First-principles data

tetragonal RuIr3(1 1 0) surface (P4/mmm, no. 123), slab thickness = 3.8 Å by r²SCAN+SOC => electronic DOS in a window of about ±0.2 eV centered on the Fermi energy 1.645 states/eV per atom
rhombohedral Fe6ZrGe4(0001) surface (R-3m, no. 166), slab thickness = 13.1 Å by PBEsol+DMFT (remark: not the ground state) => largest local d moment surviving at long times in the paramagnet 1.996 μ_B, largest instantaneous d-shell moment m_inst 2.460 μ_B, effective mass enhancement 4.150